First-principles data

formula, space group, system, functional, remark, result
O_i point defect near the interface of a-HfO2 on a-InGa3Zn2O8, -, "0.2 Å into amorphous InGa3Zn2O8 from interface 1, bonded to 1 Hf + 1 O + 1 Zn at charge 0 and to 1 Hf + 1 In + 1 Zn at charge -2", r²SCAN, one site in one model; shallow levels aren't counted; includes a wider rearrangement of the stack; the defect moves or rebonds away from this site; its depth differs with its charge, stable charge with the Fermi level at the VBM of amorphous InGa3Zn2O8 0.00 e; stable charge with the Fermi level at the CBM of amorphous InGa3Zn2O8 -2 e
clean Ir(111), -, "N atom (in C8H20N2Si; bonded to H, C and Si) of reacted SiH2(NHtBu)2 (split into C8H20N2Si (on Ir) and 2 × H (on Ir)), adsorbed at a surface density of 0.63 × 10¹⁴ per cm²", r2SCAN+rVV10, other products may be lower, bond length N-H 1.02 Å; bond length N-C 1.49 Å; bond length N-Si 1.71 Å; height above the adsorbate-free surface's top heavy atom 3.3 Å
the reaction Zr(CH3)2* → Zr(CH3)* + CH3* on Si-terminated ZrSi2(021) (axes c < a < b), -, -, rev-vdW-DF2, "the barrier may be too low, as DFT didn't follow the whole path", Zr-C distance in the transition state (breaking bond) 3.35 Å; magnitude of the transition state's imaginary frequency (rigid slab) 95 cm-1; net Bader charge on the adsorbate in the transition state 0.25 e; zero-point correction to the forward barrier 0.02 eV
interstitial Na in amorphous Hf41Si11N48, -, "optimized from starting points in the largest free-volume pockets, avg. over sites", PBEsol on r2SCAN geometries, the same calculation in r2SCAN missed its lab check; a learned potential made the glass; other atoms move most in some hops; single hops understate the barrier to diffusion, barrier of the easiest single hop 0.97 eV; solution energy at the easiest hop's saddle (against bulk Na) 1.34 eV
amorphous In-Ga-Zn oxide (In:Ga:Zn = 10:1:1), -, "O atom (bonded to 3 In and 1 Zn; 3.21 Å from the defect) at interstitial H (charge -1; as a hydroxyl; nearest metals In at 2.3 Å, Zn at 2.4 Å, In at 2.5 Å, In at 2.7 Å and In at 2.9 Å)", r²SCAN, "not checked against measurements; a learned potential made the glass; it may ionize in a larger cell; metals trap two of the electrons, and in HSE06 such forms are almost never as stable as charge +1; includes a lasting rearrangement of the glass; without the cell's charged background, about 0.2 eV higher per unit of positive charge; with the core hole its sign may differ", initial-state O 1s binding-energy shift (relative to its element's mean in the defect-free film) 0.05 eV; initial-state O 1s binding-energy shift (relative to the same atom without the defect) -0.08 eV
"(-111) facet of monoclinic ZrO2, bare before replacement of O by 2 F at 0.8 nm⁻²", -, "recoil ejection of F from the surface, F atom 0.18 Å below the topmost atom, with 2 F-Zr bonds to the surface, 8.194 eV recoil along the outward surface normal, 1.33 nm² cell, 0 K, single trajectory", r2SCAN molecular dynamics, the fragment may still share charge with the slab where its flight was stopped, rise of the F (at 55.68 fs) 3.54 Å
bare amorphous Al2O3 substrate, -, "N atom (bonded to 2 C, and to Al of the surface) of intact adsorbed pyridine, adsorbed at a surface density of 0.90 × 10¹⁴ per cm²", PBEsol ΔSCF on r2SCAN+rVV10 geometries, "not checked against measurements; one small patch, and a learned potential made the glass; a bond of the surface opens; less sure, as electrons probably drifted into a level that the hole pulls down", core-level N 1s binding-energy shift (relative to N bonded to 2 C in gaseous pyridine) 2.06 eV
Hf1 O4 Si1, "I41/amd, #141", "cobalt incorporated on the hafnium sublattice (Co_Hf), net magnetization 4 μB (q = -1), 3 μB (q = -2)", r2SCAN + one-dimensional multiphonon theory with HSE06 coupling, "a real capture probably passes through an excited state; from an extrapolated curve; other routes probably dominate; depends on where the coupling is taken; such values missed their lab check badly, and real capture can be far faster", direct multiphonon capture cross-section at 300 K (hole capture at charge -2) 3.7e-18 cm²
zero-bias junction of FE Hf0.5Zr0.5O2(001) (Pca2_1) with Ti-terminated TiN(111) on both sides, -, "8 cation planes thick, ordered alloy, rock-salt TiN strained to fit the film, abrupt single-domain model, polarization counted from cubic fluorite, with 1/2 O removed and 1/2 N added for each outermost cation at its top interface", LDA on r2SCAN+rVV10 geometries, not checked against measurements, difference between the polarities in the two interfaces' mean electron barrier (polarized up minus down) -0.02 eV; energy difference between the polarities (polarized up minus down) -0.08 J/m²
amorphous GaZnO_x (Ga/Zn = 2/1), -, "O atom (bonded to 1 Ga and 3 Zn; to 2 Ga and 3 Zn without the defect; 2.33 Å from the defect) at an O vacancy holding one H (charge +1; as H on metal; the missing O was bonded to 2 Ga and 2 Zn; nearest metals Zn at 1.9 Å, Ga at 1.9 Å, Zn at 2.4 Å, Ga at 2.4 Å and Zn at 3.4 Å)", HSE06 on r2SCAN geometries, such values missed their lab check; a learned potential made the glass, quadrupole coupling C_Q of ¹⁷O -3.32 MHz
HfO2 in the orthorhombic Pbcn structure with 6.25% Gd on the cation sublattice and 1.56% charge-compensating vacancies on the O sublattice, -, "in-plane lattice fixed to the polar phase's (111) plane at +2% biaxial strain, most stable orientation of this phase, one Hf30Gd2O63 special quasirandom structure", HSE06 on r2SCAN+rVV10 geometries, not checked against measurements, energy relative to the polar Pca21 film 21.6 meV per formula unit
"Si(100)-(2×1) with 0.5 ML OH and 0.5 ML H (one of each on every dimer, OH all on one side of the row)", -, "band of the Si-O stretch of OH bonded to Si (one mode per cell) at the reacting site after the step O-H* + MoO2Cl2 → O-MoO2Cl* + HCl, A_cell = 1.2 nm²", GGA-PBEsol, the product may have lower forms, mean length of the stretching bonds 1.690 Å
non-crystalline InGaZnO4 formed by cooling at 3 kelvin per picosecond, -, "O atom (bonded to 2 In, 1 Ga and 1 Zn; to 1 In, 1 Ga and 1 Zn without the defect; 3.32 Å from the defect) at an O vacancy with one H 3.6 Å away (charge -1; as H on metal; the missing O was bonded to 2 In and 1 Zn; the metals nearest to the vacant site are Zn at 1.4 Å, Ga at 1.5 Å, In at 2.4 Å, Zn at 2.9 Å and Zn at 3.5 Å)", r²SCAN, "not checked against measurements; a learned potential made the glass; metals trap two of the electrons, and in HSE06 such forms are almost never as stable as charge +1; without the cell's charged background, about 0.2 eV higher per unit of positive charge; with the core hole its sign may differ", initial-state O 1s binding-energy shift (relative to its element's mean in the defect-free film) 0.41 eV; initial-state O 1s binding-energy shift (relative to the same atom without the defect) 0.00 eV
"self-supporting (101)-cut sheet of orthorhombic HfO2 (polar space group Pmn2_1, No. 31) made up of 6 layers of cations", -, "orientation indexed to a 3.4 × 5.1 × 3.8 Å cell, 2 H2O taken up at each surface in every 26 Å² lateral cell, face naming from the as-cut polarization", LDA on r2SCAN+rVV10 geometries, "the same calculation in r2SCAN+rVV10 missed its lab check; the film left that phase as it relaxed, and what it became depends on the search; rough, as the bare film leaves this phase", "energy change from the bare film (per H2O taken up, negative if favorable) -1.871 eV"
the reaction W((CH3)3CN)2(N(CH3)2)2(g) + 3 SiH2I2(g) → WSi2(s) + 2 CH3C(CH2)CH3(g) + 2 CH3NCH2(g) + SiI2(g) + 2 NH3(g) + 4 HI(g), -, -, ωB97M-V with measured sublimation enthalpies and rev-vdW-DF2's formation energy of the solid, this method missed its lab check, reaction enthalpy at 298 K 4.35 eV
amorphous InZnO_x (In/Zn = 1/3), -, "O atom (of a hydroxyl; neighbours Zn at 1.97 Å (which has 4 O), Zn at 2.07 Å (4 O), In at 2.27 Å (5 O); H at 0.969 Å; 0.97 Å from the defect) at interstitial H (charge +1; as a hydroxyl; nearest metals Zn at 2.4 Å, Zn at 2.5 Å, Zn at 2.7 Å, In at 2.8 Å and Zn at 3.0 Å)", LAK on r2SCAN geometries, such values missed their lab check; a learned potential made the glass, quadrupole coupling C_Q of ¹⁷O -7.00 MHz; field-gradient asymmetry η 0.17
chlorine interstitial (Cl_i) in amorphous In-Ga oxide with In:Ga = 2:1, -, "E_F = E_CBM, μ = ½E(Cl2)", HSE06 (relaxed in HSE06), a learned potential made the glass; not checked against measurements, standard deviation over sites of the formation energy (charge -1) 0.31 eV
"NH2/H-terminated AlN(10-10) (one NH2 on each surface Al, one H on each surface N)", -, "band of the Al-N stretch of NH2 bonded to Al (one mode per cell) at the reacting site after the step N-H* + Hf(NEtMe)4 → N-Hf(NEtMe)3* + HNEtMe, A_cell = 0.9 nm²", GGA-PBEsol, not checked against measurements; the product may have lower forms, "infrared intensity (per cell, field normal to the surface) 10 km/mol"
clean CoSi2(111) with the surface stacking sequence Si/Co/Si, -, "Ru atom (in O3Ru; bonded to 3 O, and to Si and 2 Co of the surface) of reacted RuO4 (split into O3Ru (on Co and Si) and O (on Co and Si)), adsorbed at a surface density of 0.91 × 10¹⁴ per cm²", r2SCAN ΔSCF on r2SCAN+rVV10 geometries, "its lab check passed, but had no case like this; its calibration, in a metal, may not carry over; other products may be lower; less sure for a transition metal in a compound", "core-level Ru 3d5/2 binding energy (from the Fermi level, calibrated to one measured line) 279.99 eV"
inverse spinel Zn2SnO4, "P4122, #91", "cadmium incorporated on the zinc sublattice (Cd_Zn), 4c Wyckoff site, 4 O neighbors, mean distance 1.99 Å", r²SCAN, -, "distance from the Cd atom to its nearest neighbour, O (charge 0) 2.13 Å; displacement of the Cd atom from the lattice site (charge 0) 0.02 Å"
the first transition state in the aqueous cleavage of the Ge-Si bond of GeH2(SiH3)-SiH3 (a cluster model of SiGe) by OH⁻, -, "2 further explicit waters, etchant at 1 mol/L, direct path with no adduct; at this point: Ge-O forms and Ge-Si breaks", B3LYP-D4/C-PCM, -, Ge-Si distance (bond to the leaving group) 2.896 Å; magnitude of the imaginary frequency 69 cm-1; Ge-O distance (forming bond) 1.974 Å; angle between the forming bond and the bond to the leaving group 175 degrees
amorphous In-Ga-Zn oxide (In:Ga:Zn = 2:1:3), -, "O atom (bonded to 1 In, 1 Ga and 2 Zn; to 1 In and 2 Zn without the defect; 3.51 Å from the defect) at an O vacancy holding two H (charge +2; as one H on metal and a hydroxyl; the missing O was bonded to 1 Ga and 3 Zn; nearest metals Zn at 1.9 Å, Zn at 2.0 Å, Zn at 2.3 Å, Ga at 3.1 Å and Zn at 3.4 Å)", r²SCAN, "not checked against measurements; a learned potential made the glass; without the cell's charged background, about 0.2 eV higher per unit of positive charge; with the core hole its sign may differ", initial-state O 1s binding-energy shift (relative to its element's mean in the defect-free film) 0.28 eV; initial-state O 1s binding-energy shift (relative to the same atom without the defect) 0.72 eV
a 6-atom Sn cluster on bare TiC(100), -, unreacted with the surface, r2SCAN+rVV10, "this method missed its lab check; a larger cell may hold a lower, longer shape", energy of the heaped or upright form less the flat-lying form 1.01 eV
a free-standing (100) film of 8 cation layers cut from tetragonal (P42/nmc) Hf0.5Zr0.5O2, -, "indexed on a 3.6 × 3.6 × 5.2 Å cell, Hf and Zr in alternate planes, with 1 H2O taken up on each face per 37 Å² cell", one-shot HSE06 on r2SCAN+rVV10 orbitals and geometries, not checked against measurements; the bare film is only metastable; it may have no barrier to the lower form; sensitive to the arrangement of H; only metastable, "change in ionisation energy from the bare film (from the bulk band edge, mean of both faces) -0.44 eV"